First-principles data

When methoxo(methyl)bis(methylcyclopentadienyl)hafnium adsorbed on a full inhibitor layer of aniline (bound by aniline → C6H6N* + ½ H2; 2.7 per nm²) on W(110) (clean surface) (A = 1.48 nm², P = 10 Pa) is calculated with transition-state theory on optB88-vdW//r2SCAN+rVV10 (remark: not checked against measurements; with estimated vibrations), the log10 of the equilibrium fractional coverage by the intact molecule, ignoring reactions (250 °C) is -4.4.
When the reaction MoO2Cl2 → MoO2Cl* + Cl* on aminated monoclinic HfO2(001), with 3.8 bridging NH2 and 3.8 bridging OH per nm² (1.06 nm² cell) is calculated with optB88-vdW//r2SCAN+rVV10 (remark: r2SCAN+rVV10 missed its lab check on barriers; a lower path may exist; the slab has a lower form), the activation barrier (from the adsorbed state) is 0.72 eV and the transition-state energy (relative to the separated reactants) is -0.96 eV.
We ran transition-state theory on r2SCAN+rVV10 on the reaction [C8H17O3P]H* + MoCl5 → [C8H17O3P]MoCl4* + HCl at a full inhibitor layer of octylphosphonic acid (bound by OctPO3H2 → PC8H18O3* + ½ H2; 5.0 per nm²), less one molecule per cell, on bare (100) face of TiN (A = 1.78 nm², P = 10 Pa) (remark: not checked against measurements; an unconfirmed saddle; each molecule is taken to wait as the bound ion; the adsorbed precursor is ionized, so this holds only at about one per cell; with estimated vibrations) and found that its Arrhenius activation energy of the reaction from the adsorbed state (400 °C) is 0.99 eV, its log10 of the prefactor of the reaction from the adsorbed state in s⁻¹ (400 °C) is 10.8 and its log10 of the rate constant of the reaction from the adsorbed state in s⁻¹ (400 °C) is 3.3.
When the reaction Hf(NMe2)4 → C8H23HfN4* + H* (by C-H scission; Hf(NMe2)4 = tetrakis(dimethylamido)hafnium) at a full inhibitor layer of butanoic acid (bound by nPrCOOH → C4H7O2* + ½ H2; 6.1 per nm²) on Cu(111) (clean surface) (supercell area of 1.48 nm²) is calculated with optB88-vdW//r2SCAN+rVV10 (remark: not checked against measurements; a surface atom is drawn up, over an unknown barrier; from a constrained structure, not a true saddle), the transition-state energy (relative to the separated reactants) is 2.82 eV and the activation barrier (from the adsorbed state) is 3.61 eV.